RPBE predicts that a (110) slab of intermetallic ScVAl2 [Pmmm] (t_film = 9.1 Å) has a vacuum work function of 3.8 eV.
DFT-PBE predicts that a (001) slab of strontium copper oxide (Sr2CuO3) [Immm] (t_film = 12.7 Å) has a vacuum work function of 2.2 eV.
WC gives the (100) surface of D023-ZrGa3 [I4/mmm] (10.0 Å film) a vacuum work function of 3.9 eV.
DFT-PBEsol predicts that the (110) surface of YCu [Pm-3m] (12.1 Å film) has a vacuum work function of 3.3 eV.
PBE+D3(BJ) predicts that a two-dimensional structure of ZrHf2Se4Te2 [C2/m] (2-layer) has a vacuum work function of 5.0 eV.
vdW-DF-C09 gives a two-dimensional structure of barium zirconium telluride (BaZrTe6) [Amm2] (thickness 1 layer) (remark: doubtful) a vacuum work function of 4.6 eV.
DFT-r2SCAN gives a (11-20) slab of lanthanum nickel silicide (LaNi2Si) [R-3m] (t_film = 4.0 Å) a vacuum work function of 3.6 eV.
PW91 predicts that a (110) surface slab of intermetallic RuNi (film thickness ~9 Å, {100}-oriented with respect to the parent cubic axes, Fe in place of the outermost Ru) has a vacuum work function of 4.0 eV.
DFT-PBEsol predicts that a (001) slab of palladium arsenide (PdAs2) [Pa-3] (t_film = 9.0 Å) has a vacuum work function of 4.9 eV.
DFT-PBEsol predicts that a (110) slab of intermetallic AuAlGa [F-43m] (t_film = 8.5 Å) has a vacuum work function of 4.7 eV.
DFT (LDA) predicts that a (100) slab of white tin (Sn) (t_film = 14.5 Å) has a vacuum work function of 4.4 eV. In experiments on it, the work function is 4.4 eV ((100) face).
r²SCAN+D3(BJ) gives a (010) slab of scandium aluminum gallium nitride (Sc4AlGaN6) [C2/m] (t_film = 4.6 Å) a vacuum work function of 3.1 eV.